We ran DFT-PBEsol on PdSn4 [Ccce] and found that its density of states within about 0.2 eV of the Fermi energy is 0.322 states/eV per atom. We ran LAK on CaCuP [#194] (-1.5% biaxial strain in the (0001) plane) (remark: doubtful) and found that its density of states within about 0.2 eV of the Fermi energy is 0.071 states/eV per atom. When L12 LuGa3 is calculated with DFT-PBE, the density of states within about 0.2 eV of the Fermi energy is 0.378 states/eV per atom, the Fermi-surface average of vF is 8.060 10⁵ m/s, the shear modulus (VRH average) is 37.43 GPa, the Young's modulus (Voigt–Reuss–Hill average) is 95.31 GPa, the elastic tensor component C11 is 117.5 GPa and the elastic tensor component C12 is 46.30 GPa. We ran rev-vdW-DF2 on ordered Sn0.5Ge0.5Te [#129] (remark: doubtful) and found that its density of states within about 0.2 eV of the Fermi energy is 0.448 states/eV per atom.